First-principles data

At the PET-OMAD-S (machine-learned potential) level, SrSe₂ (space group C2/c) shows a Hill shear modulus of 13.12 GPa, a VRH-averaged elastic modulus E of 35.13 GPa, a VRH Poisson's ratio of 0.339, a longitudinal sound velocity vl (polycrystalline) of 3.326 km s⁻¹, an isotropic aggregate VS of 1.641 km s⁻¹ and an elastic Debye temperature θD of 180.8 K.
At the optB88-vdW level, AlNiLa (space group P6̄m2) shows a mean atomic volume of 22.1 Å³/atom.